Al(111) clean surface, reaction BH3 → BH2* + H* (dissociative adsorption), surface cell area 1.10 nm²
functional: transition-state theory on r²SCAN+rVV10
remark: this method missed its lab check on barriers
log10(k/s⁻¹) from the adsorbed state at 100 °C: -2.4
log10(k/s⁻¹) from the adsorbed state at 200 °C: 1.0
log10(k/s⁻¹) from the adsorbed state at 300 °C: 3.2
log10(k/s⁻¹) from the adsorbed state at 400 °C: 4.7

monoclinic hafnium oxide, Sc–Sc defect pair (Sc_Hf–Sc_Hf), charge -1, spin 1/2, about C1 symmetry, nucleus: O with 2 Hf at 2.01 to 2.03 Å and 1 Sc at 2.15 Å, 2.77 Å from the atom with the most spin
functional: HSE06
remark: this charge is never the stable one
smallest-magnitude principal value of the ¹⁷O hyperfine tensor: 0.94 MHz
intermediate-magnitude principal value of the ¹⁷O hyperfine tensor: 1.19 MHz
oxygen-17 hyperfine interaction tensor eigenvalue farthest from zero: -10.0 MHz
core spin-polarisation contribution to A_iso(¹⁷O): 2.92 MHz

WZ ZnO(0001) between W-terminated WN(0001) plates with no voltage across them, 8 cation planes thick, NiAs-type WN strained to fit the film, single domain
functional: PBEsol with a finer k-mesh on r²SCAN+rVV10 geometries
remark: the same calculation in r2SCAN+rVV10 missed its lab check; an interface reacted; carriers spilled into the film in r2SCAN+rVV10, so barriers and fields reflect a pinned band edge, not the interface; includes any change in the interface's bonding
n-type Schottky barrier for P away from the electrode relative to P toward it: 1.34 eV

wurtzite aluminum nitride in P6_3mc, substitutional Ni on the Al site, q = -2, 1 unpaired spin, defect density 1e20 cm⁻³, without phonon-carrier scattering
functional: r²SCAN + T-matrix and Boltzmann transport
remark: this method missed its lab check on dopants that give free carriers; the defect's scattering is probably a little low; leaves out scattering by the defect's spin or reorientation
lattice thermal conductivity perpendicular to the c axis at room temperature: 132 W/(m K)
κ_L ∥ c at room temperature: 128 W/(m K)

Ta diffusion along the Σ5(310)[001] symmetric tilt GB in bcc Mo
functional: RPBE
remark: the same calculation in r2SCAN missed its lab check
Ta–V pair migration energy along [001] (Mo sites): 1.73 eV
Ta–V pair migration energy along [1-30] (Mo sites): 1.74 eV

interstitial O in amorphous In-Zn-O with an In/Zn atomic ratio of 5/1, at a site where it rests at charge 0 as a peroxide ion, with O bonded to Zn at 1.98 Å, Zn at 2.05 Å, In at 2.22 Å, and O bonded to Zn at 2.01 Å, In at 2.42 Å, In at 2.44 Å, Fermi level at the conduction band minimum, against ½O2
functional: r2SCAN
remark: a learned potential made the glass; not checked against measurements, and a related check on crystals missed; one site in one model; includes a lasting rearrangement of the glass
formation energy in charge state -2: -0.42 eV

tungsten carbide in P-6m2, P interstitial migration, P on the C site with that atom kicked out in the ground state, along the fastest diffusion direction, in the (001) plane
functional: r²SCAN + harmonic transition-state theory
remark: not checked against measurements; the small cell strains the interstitial, raising its energy; the small cell strains the saddle, raising its energy; the barrier within one plane is at rougher settings; one saddle of the network is mostly a move of host atoms, with an assumed prefactor; one hop wasn't confirmed by a DFT saddle, so a barrier may be higher; most of the impurity would be trapped at vacancies, so a measured diffusivity would be lower
log₁₀ D (D in m²/s) at 100 °C: -37.8
log₁₀ D (D in m²/s) at 400 °C: -24.1
log₁₀ D (D in m²/s) at 800 °C: -17.8
diffusion activation energy Q (from the slope of the Arrhenius plot at 400 °C): 2.27 eV
log₁₀[D₀/(m² s⁻¹)] at 400 °C: -7.1

TiSi in Pnma, Nb migration by the vacancy mechanism, on Ti's site, paired with a vacancy of Ti, axes b < c < a
functional: r2SCAN
Q_Bader(Nb), lowest-energy state: 0.86 e
magnetic moment of Nb in the lowest-energy state: 0 Bohr magnetons
relaxation volume in the lowest-energy state: -1.2 Å3
d_min(Nb-Si) in the lowest-energy configuration: 2.58 Å
d_min(Nb-Ti) in the lowest-energy configuration: 3.21 Å

zinc-blende GaP in F-43m, Si on P's site, in its lowest form at each charge
functional: DD-r²SCAN
remark: not checked against measurements
relaxation volume in charge state -1 with the Fermi level at the valence band maximum: 3.9 Å3
relaxation volume in charge state -1 with the Fermi level at the conduction band minimum: 6.8 Å3
dΔE_f/dε for (001) in-plane biaxial strain (positive in tension), q = -1, ε_F = 0 at the VBM: -25 meV/%
formation energy strain slope, uniaxial tension ∥ [110], q = -1, E_F − E_VBM = 0: -12 meV/%

gas-phase protolysis Co(tmeda)Cl2 + H2O2 → Co(tmeda)(OOH)Cl + HCl, tmeda: tetramethylethylenediamine
functional: collision-limit rate theory on PBE0-D3(BJ)//ωB97X-D3(BJ)
remark: the same calculation in ωB97M-V missed its lab check on rates; no saddle was found, and the real rate may be far lower
decadic logarithm of an upper limit on the reaction rate constant in cm³ per molecule per second at 100 °C in the high-pressure limit: -20.3
decadic logarithm of an upper limit on the reaction rate constant in cm³ per molecule per second at 200 °C in the high-pressure limit: -18.1
decadic logarithm of an upper limit on the reaction rate constant in cm³ per molecule per second at 300 °C in the high-pressure limit: -16.6
decadic logarithm of an upper limit on the reaction rate constant in cm³ per molecule per second at 400 °C in the high-pressure limit: -15.6

tungsten disilicide in I4/mmm, freestanding (001) thin film (t = 3.12 nm), 24-atomic-layer slab, both surfaces Si-terminated, unrelaxed spacing of 1.29 Å to the subsurface W layer, T = 300 K, transport along [110]
functional: r2SCAN
remark: not checked against measurements
conductance per unit width in the ballistic limit: 7.92 G₀/nm
ballistic Landauer conductance per cross-sectional area G/A: 0.197 ×10¹⁵ S/m²
Sharvin conductance per unit area relative to the bulk value: 1.50
conductivity relative to bulk at the same constant relaxation time: 1.26

Hf2Si2O5N2 in the amorphous state, reaction Si-O + HCl → Si-Cl + H-O of one molecule with one Si-O bond, attack on Si bonded to 3 O and 1 N, cleaving one 1.61 Å bond to O that bridges 2 Si at 176°, site chosen for low TS energy
functional: r²SCAN on r²SCAN+rVV10 geometries
remark: the same calculation in r2SCAN+rVV10 missed its lab check on reaction energies; a learned potential made the glass; the search is unsure in glasses with a metal; the attacked bond doesn't fully break
ΔE_rxn (vs. free molecule + empty glass, negative = favourable): 0.65 eV